Calculated properties

With RPBE on rescaled r2SCAN geometries, we obtain for a freestanding NW (wire axis ∥ [001], D = 0.82 nm) of HfSi₂ (space group #63) (wire stoichiometry Hf₄Si₈, 12 atoms in the 1D unit cell) (remark: this method missed its lab check on elements' work functions) a work function of 3.99 eV.

With PBEsol on rescaled r2SCAN geometries, we obtain for a freestanding 1.83-nm-thick (100)-oriented thin film of Al₂Sc (space group #227) (19-atomic-layer slab with two Al-terminated surfaces) (remark: this method missed its lab check on elements' work functions) a work function of 4.30 eV.

With rev-vdW-DF2, we obtain for an adlayer of CH3C on Al/Cu-terminated η2-CuAl(001) (axes b < c < a) (1.23 nm² cell) (remark: the surface itself rearranges) a work function (8.9 per nm²) of 3.99 eV and a mean Bader charge per adsorbate (8.9 per nm²) of -1.65 e.

With PBEsol on rescaled r2SCAN geometries, we obtain for a freestanding 2.99-nm-thick (10-10)-oriented thin film of Pt₂Al₃ (space group #164) (25-atomic-layer slab with two Al-terminated surfaces) (remark: this method missed its lab check on elements' work functions) a work function of 3.92 eV.

Calculations on a freestanding 3.1-nm-thick (0001)-oriented thin film of Pd₂Al₃ (space group #164) (slab of 30 atomic layers cleaved to leave Al 1.02 Å above the underlying Pd plane on each face) with PBEsol on rescaled r2SCAN geometries (remark: this method missed its lab check on elements' work functions) yield a work function of 4.34 eV.

With rev-vdW-DF2//r2SCAN+rVV10, we obtain for S-covered Al(100) at a coverage of 6.3 S atoms/nm², starting from the clean surface (in-plane supercell area: 1.27 nm2) (remark: a rebuilt layer, which a real surface needn't reach; r2SCAN+rVV10 missed its lab check on level shifts) a work function of 4.93 eV and a change in work function from the unmodified surface of 0.49 eV.

With PBEsol on rescaled r2SCAN geometries, we obtain for a freestanding NW (wire axis ∥ [110], D = 1.21 nm) of OsAl (space group #221) (wire stoichiometry Al₁₈Os₁₈, 36 atoms in the 1D unit cell) (remark: this method missed its lab check on elements' work functions) a work function of 4.58 eV.

Calculations on initially bare Ir(100), after adsorbing 0.9 I per nm² (1.18 nm² cell) with r2SCAN+rVV10 (remark: this method missed its lab check on level shifts) yield a work function of 5.22 eV and a change in work function from the unmodified surface of -0.51 eV.

Calculations on a free-standing 0.87 nm thick (111) film of TiSi2 (space group Fddd) (with a the shortest axis and c the longest, 14 atomic layers, both faces Si-terminated and cut 0.28 Å above the next Si layer, with 4.4 F atoms/nm² adsorbed in an ordered layer on the top face) with RPBE on rescaled r2SCAN geometries (remark: this method missed its lab check on elements' work functions) yield a work function (mean of the top and bottom faces) of 5.00 eV.

Calculations on a layer of adsorbed CN on aluminum-terminated Ni₂Al₃ (10-11) (periodic surface cell of 1.21 square nanometres) with rev-vdW-DF2 yield a work function (0.8 per nm²) of 4.03 eV, a mean Bader charge per adsorbate (0.8 per nm²) of -2.40 e, a work function (4.1 per nm²) of 4.88 eV, a mean Bader charge per adsorbate (4.1 per nm²) of -1.54 e, a work function (5.8 per nm²) of 5.24 eV and a mean Bader charge per adsorbate (5.8 per nm²) of -1.53 e.

Calculations on initially bare Cu(100), after adsorbing 15.8 S per nm² (1.01 nm² cell) with r2SCAN+rVV10 (remark: a rebuilt layer, which a real surface needn't reach; this method missed its lab check on level shifts) yield a work function of 5.58 eV and a change in work function from the unmodified surface of 0.98 eV.

Calculations on AlCl(ads) on Rh(100) (periodic surface cell of 1.16 square nanometres) with rev-vdW-DF2 (remark: a forced packing, past saturation) yield a work function (13.8 per nm²) of 5.45 eV and a mean Bader charge per adsorbate (13.8 per nm²) of 1.37 e.

With r2SCAN, we obtain for a free-standing 1.19 nm thick (111) film of Ag (space group Fm-3m) (5 atomic layers, with 6.9 H atoms/nm² adsorbed in an ordered layer on the top face) (remark: this method missed its lab check on elements' work functions; the adsorbed layer is unstable against desorbing as molecules) a work function (mean of the top and bottom faces) of 4.48 eV.

With PBEsol on rescaled r2SCAN geometries, we obtain for a freestanding 1.18-nm-thick (100)-oriented thin film of Mo₃Al (space group #223) (9 atomic layers thick, with two Al/Mo-terminated surfaces) (remark: this method missed its lab check on elements' work functions) a work function of 4.72 eV.

With r2SCAN, we obtain for a freestanding 2.97-nm-thick (110)-oriented thin film of AuAl₂ (space group #225) (14-layer slab) (remark: this method missed its lab check on elements' work functions) a work function of 4.62 eV.

Calculations on a freestanding 0.57-nm-thick (001)-oriented thin film of TaP (space group #109) (4-atomic-layer slab, asymmetric termination, ordered H adsorption on the Ta-terminated top side at a coverage of 9 × 10¹⁴ atoms/cm²) with RPBE on rescaled r2SCAN geometries (remark: this method missed its lab check on elements' work functions; the relaxation wasn't fully converged) yield a work function (mean of the top and bottom faces) of 5.12 eV.